hybrid DFT (HSE06) gives a Si dangling bond (backed by three Si) with added OH near the interface of SiO2 on Si0.75Ge0.25(001) strained to Si (0.8 Å into the Si0.75Ge0.25 from interface 2) (remark: one site in one model; the site was built around H, so may be tight; a lower structure may be missing; its depth differs with its charge; not checked against measurements) a binding energy (positive if bound) relative to a free OH radical (charge 0 before and after) of 4.43 eV, a binding energy (positive if bound) relative to a free OH radical (Fermi level at the VBM of Si0.75Ge0.25) of 4.43 eV, a binding energy (positive if bound) relative to a free OH radical (Fermi level at mid-gap of Si0.75Ge0.25) of 4.43 eV and a binding energy (positive if bound) relative to a free OH radical (Fermi level at the CBM of Si0.75Ge0.25) of 4.19 eV. HISS gives a Si dangling bond (backed by two O and one Si) with added OH near the interface of SiO2 on Si(001) (model 2) (0.9 Å into the amorphous SiO2 from interface 1) (remark: one site in one model; a nearby site is lower; a lower state of another sort isn't counted; the site was built around H, so may be tight; a lower structure may be missing; not checked against measurements) a binding energy (positive if bound) relative to a free OH radical (charge 0 before and after) of 5.48 eV.